Computed values

HSE06 hybrid DFT gives InCuY [P-62m] (structure optimized with r2SCAN) a vF (Fermi-surface average) of 6.56 ×10⁵ m/s. non-spin-polarized r²SCAN+rVV10//rev-vdW-DF2 predicts that the surface reaction Ru(CH2CHCHCH2)(ads) + O(ads) → Ru(CH2CHCCH2)(ads) + OH(ads) on Ru(10-15) (remark: the same calculation in rev-vdW-DF2 missed its lab check; these minima needn't be the lowest) has a forward energy barrier measured from the nearest reactant-side minimum along the reaction path of 1.197 eV and a barrier of the reverse reaction from the nearest minimum on the product side of the transition state of 0.758 eV. rev-vdW-DF2 with HSE06 band edges predicts that W incorporated on the Ta sublattice in ferroelectric TaLiO3 (μi = μi(pure element) for every species) (remark: not checked against measurements) has an energy of defect formation with the Fermi level at the gap centre of 1.97 eV and a favoured charge state with the Fermi energy at the middle of the band gap of 1 e. r²SCAN ΔSCF on r²SCAN+rVV10 geometries gives a surface Cu atom (bonded to 9 Cu, and to C of the adsorbate; 0.1 Å above the adsorbate-free surface's top heavy atom; Cu-Cu 2.50 to 2.59 Å, Cu-adsorbate C 2.40 Å; one of 2 alike) beside reacted Cr(CO)6 (split into C5CrO5 (on Cu) and CO (on Cu)) on bare (111)-oriented copper surface (surface concentration Γ = 1.14 nm⁻²) (remark: its lab check passed, but had no case like this; other products may be lower) an EB(Cu 2p3/2) (EF = 0, calibrated to one experimental line) of 932.67 eV, a ΔBE(Cu 2p3/2) vs. the substrate peak of -0.14 eV, a ΔBE_initial(Cu 2p3/2) vs. substrate peak of -0.21 eV and a final-state contribution to the Cu 2p3/2 core-level shift relative to the substrate peak of 0.07 eV. LAK on r²SCAN geometries gives an O atom (bonded to 1 In and 2 Ga; 2.58 Å from the defect) at an O vacancy (charge 0; the missing O was bonded to 2 In and 1 Ga; nearest metals In at 2.2 Å, In at 2.3 Å, Ga at 2.9 Å, In at 3.0 Å and Zn at 3.4 Å) in amorphous In-Ga-Zn oxide (In:Ga:Zn = 2:3:1) (remark: such values missed their lab check; a learned potential made the glass; it may ionize in a larger cell) a ¹⁷O quadrupole coupling C_Q (eQV_zz/h) of 5.23 MHz. r2SCAN meta-GGA gives wurtzite Al0.75Sc0.25N with Y on 8.33% of the cation sites (stress-free, one quasi-random Al32Sc12Y4N48 cell) (remark: the same calculation in r2SCAN+rVV10 missed its lab check) a k_t² of 16.7 %. r²SCAN+rVV10 predicts that clean RuO2(110) with adsorbed O2 (molecular adsorption, coverage 0.85 nm⁻²) (remark: the slab's magnetism is unchecked; the slab's magnetism is probably much exaggerated) has a deformation energy of the surface of 0.75 eV, a deformation energy of the adsorbate of 0.33 eV, an interaction energy between the distorted adsorbate and distorted surface of -2.30 eV, an E_ads,nl (nonlocal dispersion part of the adsorption energy) of -0.22 eV, a ΔZPE_ads of 0.06 eV and a harmonic wavenumber of the highest-frequency adsorbate mode of 1049 cm⁻¹. HSE06 on r²SCAN geometries gives an O atom (bonded to 1 In and 2 Ga; 2.81 Å from the defect) at interstitial H (charge -1; as H on metal; nearest metals Zn at 1.6 Å, Zn at 1.7 Å, Zn at 2.9 Å, Ga at 3.2 Å and In at 3.5 Å) in amorphous InGaZnO_x (In/Ga/Zn molar ratio 1/1/4) (remark: such values missed their lab check; a learned potential made the glass; usually not the lowest form at this charge; includes a lasting rearrangement of the glass) a ¹⁷O quadrupole coupling C_Q (eQV_zz/h) of 5.00 MHz. HSE06 ΔSCF on r²SCAN geometries gives an Al–vacancy defect pair (Al_Hf–Vac_O) in monoclinic HfO2 (charge -1, on the O site with 4 Hf at 2.14 to 2.25 Å, atom: Al with 5 O at 1.85 to 2.05 Å, part of the defect) (remark: such values missed their lab check, which had only other elements) an Al 2p binding energy minus that of aluminum substituting for hafnium in charge state -1 of -0.28 eV. HSE06 hybrid DFT predicts that a B–Cr defect pair (B_Si–Cr_i) in Si (charge 0, spin 5/2, about C3v symmetry, nucleus: Si with 4 Si at 2.34 to 2.46 Å and 1 Cr at 2.48 Å, 2.48 Å from the atom with the most spin, mean of 3 alike) (remark: the isotropic part lacks core polarization) has a ²⁹Si A-tensor principal component of least magnitude of 5.85 MHz, a ²⁹Si hyperfine parameter A2 (principal values ordered by magnitude) of 7.63 MHz and a largest-magnitude principal component of A(²⁹Si) of 9.30 MHz. harmonic free energies on RPBE//rev-vdW-DF2 gives an atomic F adlayer on the Si/Ti-terminated C54-TiSi2(131) surface (a < b < c) (in-plane cell area 1.11 nm²) (remark: not checked against measurements; rough, and ignores reactions; a lower bound, as no denser layer was counted) an equilibrium adsorbate coverage at 200 °C, p(F2) = 10 Pa of 18.1 per nm², an equilibrium adsorbate coverage at 300 °C, p(F2) = 10 Pa of 18.1 per nm² and an equilibrium adsorbate coverage at 400 °C, p(F2) = 10 Pa of 18.1 per nm². LAK ΔSCF on r²SCAN geometries predicts that an In atom (neighbours O at 2.12, 2.14, 2.16, 2.16 and 2.22 Å; nearest metal Zn at 3.05 Å; 2.89 Å from the defect) at interstitial H (charge +1; as a hydroxyl; nearest metals Zn at 2.6 Å, Ga at 2.7 Å, Zn at 2.8 Å, Zn at 2.8 Å and In at 2.9 Å) in amorphous InGaZnO_x (In/Ga/Zn molar ratio 5/1/6) (remark: not checked against measurements; a learned potential made the glass; without the cell's charged background, about 0.2 eV higher per unit of positive charge) has an indium 3d core-level binding energy minus its mean value in the film without defects of 0.97 eV.